Computed values

La8As3SeS4 (R-3m)
functional: r²SCAN
resistivity temperature coefficient α at 300 K: 0.36 % per K
volume resistivity at 77 K: 4.6 uOhm cm
8 nm wire resistivity at 300 K along the best of three axes: 51 uOhm cm
current-weighted electron mean free path at 300 K: 8.0 nm
Drude momentum relaxation time at 300 K: 13 fs
electronic thermal conductivity from the Wiedemann–Franz law at 300 K: 27 W/m·K

Zn2AuRh (P4/mmm)
functional: PBEsol + SOC
resistivity temperature coefficient α at 300 K: 0.35 % per K
volume resistivity at 77 K: 1.5 uOhm cm
8 nm wire resistivity at 300 K along the best of three axes: 23 uOhm cm
current-weighted electron mean free path at 300 K: 28 nm
Drude momentum relaxation time at 300 K: 30 fs
electronic thermal conductivity from the Wiedemann–Franz law at 300 K: 92 W/m·K

Pd5Al3 (Pbam)
functional: r²SCAN
resistivity temperature coefficient α at 300 K: 0.36 % per K
volume resistivity at 77 K: 3.8 uOhm cm
8 nm wire resistivity at 300 K along the best of three axes: 37 uOhm cm
current-weighted electron mean free path at 300 K: 8.5 nm
Drude momentum relaxation time at 300 K: 15 fs
electronic thermal conductivity from the Wiedemann–Franz law at 300 K: 33 W/m·K

FeAl6 (Cmcm)
functional: r²SCAN
resistivity temperature coefficient α at 300 K: 0.40 % per K
volume resistivity at 77 K: 4.5 uOhm cm
8 nm wire resistivity at 300 K along the best of three axes: 44 uOhm cm
current-weighted electron mean free path at 300 K: 7.0 nm
Drude momentum relaxation time at 300 K: 11 fs
electronic thermal conductivity from the Wiedemann–Franz law at 300 K: 18 W/m·K